Computed values

[r2SCAN] hexagonal GaN (P63mc) with Cl substituting for 2.78% of the N atoms (1.2×10²¹ cm⁻³), periodic array of neutral dopants, at the undoped r2SCAN lattice, no spin-orbit coupling (remark: the same calculation in HSE06 missed its lab check; the Fermi level is uncertain): EF − EV = 4.022 eV, increase in the optical gap ΔEg,opt = 1.997 eV